SiSe in Pmna, (010) surface by r2SCAN -> ionization energy 4.87 eV
calcium ferrite-type CaAl2O4 in Pnma, (100) surface by r2SCAN -> ionization energy 3.37 eV
K3SbO4(10-1) surface in #13 by r2SCAN+rVV10 -> ionization energy 4.18 eV
MnGa2Se4(100) surface in #82 by r2SCAN+rVV10 -> ionization energy 5.94 eV
Ba5Sb2O2 in P4/mmm, (102) surface by r2SCAN+rVV10 -> ionization energy 1.95 eV
BaLaCuS3(101) surface in #62 by r2SCAN -> ionization energy 4.28 eV
ordered Sr0.5Ca0.5O2(10-1) surface in #5 by r2SCAN -> ionization energy 4.72 eV
BaZn2O3 in Immm, (011) surface by PBEsol -> ionization energy 3.33 eV
ZnGa3ON3(010) surface in #31 by r2SCAN -> ionization energy 5.66 eV
sulvanite-type Cu3VSe4(100) surface by r2SCAN -> ionization energy 4.50 eV
skippenite (Bi2TeSe2) in #166, (0001) facet by r2SCAN+rVV10 -> ionization energy 5.85 eV
sulvanite-type Cu3NbSe4(100) surface by r2SCAN -> ionization energy 4.72 eV
K2SnTe2(010) surface in #36 by r2SCAN+rVV10 -> ionization energy 3.96 eV
hexagonal delafossite CuScO2(10-10) surface by r2SCAN -> ionization energy 4.91 eV
Li3CuF6(11-20) surface in #148 by r2SCAN -> ionization energy 8.02 eV
Mg2CdS3(010) surface in #43 by r2SCAN+rVV10 -> ionization energy 6.64 eV